Calculated properties

Mg₃In₂SnO₈ (Cm), point defect V(O) (q = 0) (site 6 of 8), 28-atom supercell
functional: r2SCAN
computed largest Eg near the Fermi energy: 1.741 eV
computed E_gap (HOMO-LUMO): 1.741 eV

Pd₃Ni₇ (P-6m2), point defect Zn(Ni) (site 4 of 4), 3.57% Zn-doped
functional: PBEsol
unit-cell edge length a: 2.583 Å
length of lattice vector c: 20.64 Å
average distance from the impurity site to the 12 nearest atoms: 2.564 Å
per-atom volume change ΔV/V0: 0.438 %

CsHSe (R3m)
functional: HSE06
computed minimum vertical band gap: 3.742 eV
mh* (harmonic average over directions): 0.890 m₀

WMoGe₂Si₂ (110) (P4/mmm), 4.6 Å thick film
functional: HSE06
work function: 4.49 eV

Cu₂GeSeTe₂ (Imm2)
functional: rVV10
DOS near EF (about ±0.2 eV): 0.248 states/eV per atom

AgInSeTe (R3m), point defect As(Te), 1 out of 7
functional: vdW-DF-cx
DOS near EF (about ±0.4 eV): 0.279 states/eV per atom

Bi₄Sb₂Se₄Te₅ (Cm), 2D slab, thickness 1 layer
functional: rVV10
formation energy per atom: -0.16 eV/atom

chalcopyrite MgSiP₂, point defect Rh(Si), 1 out of 10
functional: PET-OMat-S (machine-learned potential)
ΔE_sub: 1.41 eV